Simulation summary

[PET-MAD-S 1.6 (machine-learned potential)] ordered In₀.₇₅Al₀.₂₅As₀.₅Sb₀.₅ (#25): shear modulus (Hill average) = 24.86 GPa, Young's modulus (Hill average) = 64.20 GPa, Poisson's ratio (Hill average) = 0.291, Vickers hardness (empirical estimate) = 3.753 GPa, longitudinal speed of sound in a polycrystal = 4.001 km/s, transverse speed of sound in a polycrystal = 2.171 km/s
[MACE-MPA-0 (machine-learned potential)] Fe4PtPd (F-43m): shear modulus (Hill average) = 80.04 GPa, Young's modulus (Hill average) = 207.4 GPa, elastic constant C11 = 258.2 GPa, elastic constant C12 = 124.9 GPa, elastic constant C44 = 90.45 GPa, Poisson's ratio (Hill average) = 0.296
[PET-OMat-S (machine-learned potential)] B2 Nb1 V1 (#2): shear modulus (Hill average) = 195.3 GPa, Young's modulus (Hill average) = 466.9 GPa, highest zone-centre vibration of the computed cell = 810.8 cm⁻¹, energy relative to the Amm2 order = 14.80 meV/atom, Poisson's ratio (Hill average) = 0.196, longitudinal speed of sound in a polycrystal = 8.859 km/s
[SevenNet-0 (machine-learned potential)] Pr2 Si1 Zn1 (#123): shear modulus (Hill average) = 16.08 GPa, Young's modulus (Hill average) = 43.82 GPa, elastic constant C11 = 75.55 GPa, elastic constant C12 = 31.21 GPa, elastic constant C13 = 48.94 GPa, elastic constant C33 = 71.95 GPa
[r2SCAN meta-GGA] In3 Sc3 Se8 Ti1 (#166): shear modulus (Hill average) = 26.17 GPa, Young's modulus (Hill average) = 63.72 GPa, elastic constant C11 = 86.17 GPa, elastic constant C12 = 21.40 GPa, elastic constant C13 = 17.97 GPa, elastic constant C33 = 57.83 GPa
[MACE-MPA-0 (machine-learned potential)] O2 Y3 (#166): shear modulus (Hill average) = 50.32 GPa, Young's modulus (Hill average) = 126.5 GPa, elastic constant C11 = 153.7 GPa, elastic constant C12 = 56.11 GPa, elastic constant C13 = 47.77 GPa, elastic constant C33 = 167.8 GPa
[rev-vdW-DF2] LiYO2 (P4/nmm): shear modulus (Hill average) = 31.73 GPa, Young's modulus (Hill average) = 87.30 GPa, elastic constant C11 = 230.8 GPa, elastic constant C12 = 57.26 GPa, elastic constant C13 = 60.62 GPa
[SevenNet-l3i5 (machine-learned potential)] Nb5MoCu4 (P4/mmm): shear modulus (Hill average) = 28.44 GPa, Young's modulus (Hill average) = 80.61 GPa, elastic constant C11 = 169.6 GPa, elastic constant C12 = 160.0 GPa, elastic constant C13 = 148.4 GPa, elastic constant C33 = 208.8 GPa
[MACE-MPA-0 (machine-learned potential)] ordered Hf₀.₂₅Zr₀.₇₅O₂ (#1): shear modulus (Hill average) = 94.55 GPa, Young's modulus (Hill average) = 245.1 GPa, Poisson's ratio (Hill average) = 0.296, longitudinal speed of sound in a polycrystal = 6.891 km/s, transverse speed of sound in a polycrystal = 3.710 km/s, elastic Debye temperature = 543.4 K
[SevenNet-0 (machine-learned potential)] Co1 Ta1 Ti2 (#40): shear modulus (Hill average) = 30.79 GPa, Young's modulus (Hill average) = 87.12 GPa, Poisson's ratio (Hill average) = 0.415, longitudinal speed of sound in a polycrystal = 4.803 km/s, transverse speed of sound in a polycrystal = 1.832 km/s, elastic Debye temperature = 249.8 K
[r2SCAN+D3(BJ)] C12H18Cd2Cl4N6S2 (P-1): shear modulus (Hill average) = 5.08 GPa, Young's modulus (Hill average) = 13.53 GPa, Poisson's ratio (Hill average) = 0.333
[PET-OMat-S (machine-learned potential)] PtInGa (P4/nmm): shear modulus (Hill average) = 22.97 GPa, Young's modulus (Hill average) = 63.42 GPa, elastic constant C11 = 130.6 GPa, elastic constant C12 = 69.41 GPa, elastic constant C13 = 71.81 GPa, elastic constant C33 = 110.6 GPa
[SevenNet-l3i5 (machine-learned potential)] Co4 Ni4 Pt1 (#139): shear modulus (Hill average) = 102.6 GPa, Young's modulus (Hill average) = 268.2 GPa, elastic constant C11 = 389.0 GPa, elastic constant C12 = 100.9 GPa, elastic constant C13 = 195.0 GPa, elastic constant C33 = 322.9 GPa
[r2SCAN meta-GGA] CdMg4S3Te2 (Imm2): shear modulus (Hill average) = 16.77 GPa, Young's modulus (Hill average) = 45.25 GPa, Poisson's ratio (Hill average) = 0.349, longitudinal speed of sound in a polycrystal = 4.576 km/s, transverse speed of sound in a polycrystal = 2.205 km/s
[DFT-LDA] SrPdF6 (R-3): shear modulus (Hill average) = 10.63 GPa, Young's modulus (Hill average) = 29.79 GPa, elastic constant C11 = 69.25 GPa, elastic constant C12 = 45.40 GPa, elastic constant C13 = 38.95 GPa
[MACE-MPA-0 (machine-learned potential)] Cl6 Cs1 In1 Pb1 (#149): shear modulus (Hill average) = 3.89 GPa, Young's modulus (Hill average) = 10.26 GPa, elastic constant C11 = 20.55 GPa, elastic constant C12 = 12.77 GPa, elastic constant C13 = 5.41 GPa, elastic constant C33 = 9.04 GPa
[SevenNet-l3i5 (machine-learned potential)] Cd6Au (R-3), on the lattice of Cd6Cu: shear modulus (Hill average) = 10.74 GPa, Young's modulus (Hill average) = 30.57 GPa, elastic constant C11 = 110.2 GPa, elastic constant C12 = 78.91 GPa, elastic constant C13 = 55.33 GPa, elastic constant C33 = 60.98 GPa
[PET-MAD-S 1.6 (machine-learned potential)] HfTiAsP (P63mc): shear modulus (Hill average) = 84.01 GPa, Young's modulus (Hill average) = 206.6 GPa, elastic constant C11 = 212.2 GPa, elastic constant C12 = 73.46 GPa, elastic constant C13 = 91.68 GPa, elastic constant C33 = 206.9 GPa
[PET-MAD-S 1.6 (machine-learned potential)] Y4TiN5 (I4/m): shear modulus (Hill average) = 127.5 GPa, Young's modulus (Hill average) = 303.1 GPa, elastic constant C11 = 337.9 GPa, elastic constant C12 = 81.36 GPa, elastic constant C13 = 73.56 GPa, elastic constant C33 = 324.9 GPa
[PET-OMat-S (machine-learned potential)] MnFeIr2Co2In2 (P-4m2): shear modulus (Hill average) = 49.22 GPa, Young's modulus (Hill average) = 134.1 GPa, elastic constant C11 = 253.7 GPa, elastic constant C12 = 85.81 GPa, elastic constant C13 = 147.4 GPa, elastic constant C33 = 191.6 GPa
[r2SCAN+D3(BJ)] P (#10): shear modulus (Hill average) = 24.60 GPa, Young's modulus (Hill average) = 59.58 GPa, Poisson's ratio (Hill average) = 0.211; vs observed: P (plastic crystal phase): shear modulus = 1.8 GPa; P (white, I-43m): Young's modulus = 4.61 GPa, Poisson's ratio = 0.335
[r2SCAN meta-GGA] CaCrF6 (R-3): shear modulus (Hill average) = 15.91 GPa, Young's modulus (Hill average) = 32.80 GPa, elastic constant C11 = 28.54 GPa, elastic constant C12 = -10.56 GPa, elastic constant C13 = 11.94 GPa, elastic constant C33 = 47.56 GPa
[GGA-PBEsol] Mg2 S7 Zn5 (#160): shear modulus (Hill average) = 27.21 GPa, Young's modulus (Hill average) = 72.44 GPa, elastic constant C11 = 111.8 GPa, elastic constant C12 = 54.92 GPa, elastic constant C13 = 44.22 GPa
[HSE12s] L12-ordered AgCu₃, same cell size and shape as PdCu₃: shear modulus (Hill average) = 48.46 GPa, Young's modulus (Hill average) = 130.3 GPa, elastic constant C11 = 172.5 GPa, elastic constant C12 = 123.9 GPa, elastic constant C44 = 76.73 GPa, Poisson's ratio (Hill average) = 0.345
[SevenNet-0 (machine-learned potential)] Au3 Mg1 (#139): shear modulus (Hill average) = 8.75 GPa, Young's modulus (Hill average) = 25.57 GPa, elastic constant C11 = 123.7 GPa, elastic constant C12 = 101.8 GPa, elastic constant C13 = 100.9 GPa, elastic constant C33 = 127.0 GPa
[PET-MAD-S 1.6+D3(BJ) (machine-learned potential)] F1 Ir1 Se1 (#156), same cell size and shape as IrSF: shear modulus (Hill average) = 33.44 GPa, Young's modulus (Hill average) = 89.65 GPa, elastic constant C11 = 205.4 GPa, elastic constant C12 = 106.6 GPa, elastic constant C13 = 66.37 GPa, elastic constant C33 = 81.28 GPa
[PET-OMAD-S+D3(BJ) (machine-learned potential)] ordered Al₀.₅Ga₁.₅Se₂Te (#8): shear modulus (Hill average) = 23.18 GPa, Young's modulus (Hill average) = 57.33 GPa, Poisson's ratio (Hill average) = 0.237, longitudinal speed of sound in a polycrystal = 3.550 km/s, transverse speed of sound in a polycrystal = 2.085 km/s, elastic Debye temperature = 234.9 K
[GGA-PBEsol] Fe1 Mn2 Ni3 (#123): shear modulus (Hill average) = 119.4 GPa, Young's modulus (Hill average) = 302.7 GPa, elastic constant C11 = 404.3 GPa, elastic constant C12 = 49.71 GPa, elastic constant C13 = 172.5 GPa, elastic constant C33 = 368.7 GPa
[PET-MAD-S 1.6 (machine-learned potential)] In1 K1 Te1 (#63): shear modulus (Hill average) = 12.61 GPa, Young's modulus (Hill average) = 31.87 GPa, Poisson's ratio (Hill average) = 0.263, longitudinal speed of sound in a polycrystal = 3.040 km/s, transverse speed of sound in a polycrystal = 1.724 km/s, elastic Debye temperature = 171.7 K
[PET-OMat-S (machine-learned potential)] Pd4Au2Ag3 (C2/m): shear modulus (Hill average) = 36.51 GPa, Young's modulus (Hill average) = 100.1 GPa, Poisson's ratio (Hill average) = 0.371, longitudinal speed of sound in a polycrystal = 3.743 km/s, transverse speed of sound in a polycrystal = 1.696 km/s, elastic Debye temperature = 223.1 K
[MACE-MPA-0 (machine-learned potential)] LaLuPBi (R3m): shear modulus (Hill average) = 35.05 GPa, Young's modulus (Hill average) = 89.62 GPa, elastic constant C11 = 108.7 GPa, elastic constant C12 = 37.62 GPa, elastic constant C13 = 54.41 GPa, elastic constant C33 = 96.01 GPa
[MACE-MPA-0 (machine-learned potential)] Co2 Mo1 Ti3 (#164): shear modulus (Hill average) = 63.71 GPa, Young's modulus (Hill average) = 171.2 GPa, elastic constant C11 = 263.2 GPa, elastic constant C12 = 138.8 GPa, elastic constant C13 = 142.6 GPa, elastic constant C33 = 265.5 GPa